DFT results

PBE run on tetragonal Hg2ZnCdTe4 (I-42m) finished: B_0 = 36 GPa
PBEsol run on trigonal TaWC (11-20) (P3m1), 9.2 Å film finished: N(E) within ~0.2 eV of E_F = 0.667 states/eV per atom
LDA (VWN) run on monoclinic ZrSnTe4 (P2/m), 2D sheet, 1 layer finished: theoretical energy band gap = 0.0 eV
PET-OMat-S (machine-learned potential) run on trigonal AgCuAl3 (P3m1) finished: volume = 17 Å³ per atom
PBEsol run on tetragonal Cs2AgInBrCl5 (I4mm) finished: CBM effective mass = 0.24 mₑ
HSEsol run on AlB2P3 (P3m1), (11-20) surface, 8.5 Å film finished: theoretical min. direct gap = 1.512 eV
PBEsol run on tetragonal Co2HfSi2 (I4/mmm) finished: a = 3.689 Å, lattice parameter c = 9.522 Å
PBEsol run on tetragonal ordered Ga0.5Al0.5N (110) (P4/mmm), 12.4 Å film finished: surface energy σ = 1.2 J/m^2
TPSS run on trigonal In6N5P (P3m1) finished: N(E) within ~0.4 eV of E_F = 0.068 states/eV per atom
HSE06 run on monoclinic BiSb3Se2Te4 (Cm), 2D sheet, 2 layers (remark: doubtful) finished: E_vac − E_VBM = 5.1 eV
LDA run on trigonal YScInN3 (P3m1), neutral Vac_{Y}, 24-atom cell, from the pure elements (remark: doubtful: it includes the strain energy of another functional's geometry) finished: E_f = 9.1 eV
LDA run on In2SeS (R3m) (remark: doubtful: it includes the strain energy of another functional's geometry) finished: heat of formation = -0.6 eV/atom